DFT results

Crystal & Symmetry & System & Functional & Remark & Calculated electronic band gap [eV] & measured \\
\hline
Ti3S3Se2Te & R3 & +1.2% uniaxial strain along [0001] & r²SCAN & - & 0.0 & - \\
AgNO3 & R-3c & - & RS-DDH & - & 3.8 & - \\
MoCo3 & P63/mmc & on the lattice of MoRh3 & HSE06 & - & 0.0 & - \\
ZnN6 & C2 & +1% [100] uniaxial strain & HSE06 & - & 5.0 & - \\
LiIrBi2O6 & R3 & (11-20) in-plane biaxial strain of -2.4% & r²SCAN & - & 0.0 & - \\
AlVO4 & Fd-3m & - & evGW@r2SCAN & - & 6.2 & - \\
rock-salt HfN & Fm-3m & +3.6% shear strain between [001] and [110] & vdW-DF3-opt2 & - & 0.0 & unstrained HfN (Fm-3m): band gap 0 eV (a metal, no gap) \\
A15 V3Ga & - & +3.6% [110]/[001] shear strain & PBEsol & - & 0.0 & unstrained V3Ga (β, Cr3Si type, Pm-3n): band gap 0 eV (a metal, no gap) \\
BaCa2Se2S & Imm2 & - & GW (G0W0@r2SCAN) & - & 3.7 & - \\
TaAg & C2/m & - & vdW-DF-cx & - & 0.0 & - \\
LiAgIn2Se2S2 & C2 & - & HSE12s & - & 2.2 & - \\
TaWCo4 & Cmmm & - & PBEsol & - & 0.0 & - \\
Mo2RuRh3Si2 & I4mm & -2.4% [110] uniaxial strain & HSE06 & - & 0.0 & - \\
V2MoO8 & Cmm2 & +2% [100] uniaxial strain & DD-r2SCANH & - & 2.5 & - \\
Mg3Ga2O6 & R3m & (0001) in-plane biaxial strain of -2.4% & HSE06 & - & 4.6 & - \\
ordered GeS0.25Se0.25Te0.5 & Pm & - & HSE06 & - & 1.1 & - \\
BeZn2S3 & Imm2 & at a pressure of 9 GPa & HSE06 & - & 3.9 & - \\
zinc blende GaN & F-43m & - & r2SCAN+D3(BJ) & - & 2.3 & band gap 3.3 eV (cubic) \\
SrCdNBr & R-3m & - & HSE06 & - & 2.0 & - \\
Pb3Mg2S3Se2 & R3m & - & r2SCANh+SOC & - & 0.9 & - \\
Hf2TiGeC4 & P3m1 & - & DD-RSH-CAM & - & 1.6 & - \\
Tl2SBr5Cl & I4mm & - & LC-ωPBE & - & 6.5 & - \\
ordered Zn0.5Hg0.5S & I-42d & - & HSE06 & - & 1.6 & - \\
Cu2Ga2Se3Te & C2 & - & LDA & doubtful: the gap is so narrow that the bands may be crossed or inverted & 0.1 & - \\